compound & system & method & remark & change in work function on coating (the step in the vacuum level, with no band bending) [eV] \\
\hline
bare Cu2O(111) & ordered monolayer of the phosphonic acid C6H2F5O3P (R-PO(OH)2 → RPO3H* + H*, R = pentafluorophenyl, H* on a surface anion), 2.15 molecules per nm², 2 per cell & BEEF-vdW on rev-vdW-DF2 geometries & this kind of calculation missed its lab check; such changes were mostly too negative; a non-stoichiometric surface may be more stable; a proton has passed between the heads, so the equation gives their average form; includes a rearrangement of the surface & 0.63 \\